Calculated properties

We ran transition-state theory on HSE06-D3(BJ)//r²SCAN+rVV10 on WCl5 adsorbed on a full inhibitor layer of (dimethylamino)trimethylsilane (bound by SiMe3(NMe2) + H* → SiC3H9* + C2H7N; 2.8 per nm²), less one molecule per cell, on amorphous SiO2 with 4.1×10¹⁴ OH/cm² (1.45 nm² cell, gas at 10 Pa) (remark: not checked against measurements; one patch of a glass that a learned potential made; the slab has a lower form; with estimated vibrations) and found that its log10 of the equilibrium fractional coverage by the intact molecule, ignoring reactions (400 °C) is -6.5.